Calculated properties

| crystal | space group | functional | remark | net magnetic moment [μB/atom] |
|---|---|---|---|---|
| α-zinc pyrovanadate | - | r²SCAN | - | 0.00 |
| Li$_{2}$Pb$_{2}$S$_{3}$ | R-3m | r²SCAN+rVV10 | - | 0.00 |
| Co$_{6}$Ge$_{2}$B | Amm2 | r²SCAN | - | 0.00 |
| V$_{3}$Mn$_{3}$Si$_{2}$ | R32 | r²SCAN | - | 0.32 |
| N-niobium pentoxide | C2/m | HSE06 | - | 0.00 |
| Sr$_{16}$ScCr$_{7}$Sb$_{8}$O$_{48}$ | I4/m | r²SCAN+U | - | 0.04 |
| DyWB$_{4}$ | Pbam | r²SCAN+rVV10 | 4f moments left out | 0.00 |
| SrZrGeO$_{5}$ | C2/c | HSE06 | - | 0.00 |
| Pd$_{4}$H$_{3}$ | R-3m | r²SCAN+rVV10 | - | 0.00 |
| TlBi$_{16}$Mg$_{7}$O$_{48}$ | Fmmm | r²SCANh | - | 0.00 |
| Ho$_{2}$SiI$_{2}$ | R-3m | r²SCAN+rVV10 | 4f moments left out | 0.00 |
| CuHg$_{2}$AlS$_{4}$ | I-42m | HSE06 | - | 0.00 |